Simulation summary

Compound & Space group & Case & Functional & Remark & Result \\
\hline
ε-Cu3Sn & Pmmn & dilute Ca solute & r2SCAN & it replaces Sn & heat of solution at saturation 1.79 eV; change of volume 7.8 Å³ per solute atom \\
Ti7TaC8 (titanium tantalum carbide) & Fm-3m & dilute Cu dopant & r2SCAN & it replaces C & heat of solution at saturation 2.06 eV; change of volume 9.0 Å³ per solute atom \\
LaScSb (lanthanum scandium antimonide) & I4/mmm & dilute Hf dopant & r2SCAN+rVV10 & it replaces Sc & heat of solution at saturation 0.65 eV; change of volume -3.0 Å³ per solute atom; solute moment 0.6 μB \\
Y-Cu compound YCu2 & Imma & dilute Ba dopant & r2SCAN & it replaces Y & heat of solution at saturation 1.14 eV; change of volume 12.7 Å³ per solute atom \\
L12 Cu3Au & Pm-3m & dilute Pd solute & r2SCAN & it replaces Au & heat of solution at saturation 0.00 eV; change of volume -2.9 Å³ per solute atom \\
CrGe (chromium monogermanide) & P213 & dilute P dopant & r2SCAN & it replaces Ge & heat of solution at saturation 0.60 eV; change of volume -5.2 Å³ per solute atom \\
NbCoAs (niobium cobalt arsenide) & Pnma & dilute Sn dopant & r2SCAN & it replaces As & heat of solution at saturation 1.12 eV; change of volume 7.9 Å³ per solute atom \\
Y-Mg-Cu compound YMg2Cu9 & P63/mmc & dilute S dopant & r2SCAN & it replaces Cu & heat of solution at saturation 2.11 eV; change of volume 1.9 Å³ per solute atom \\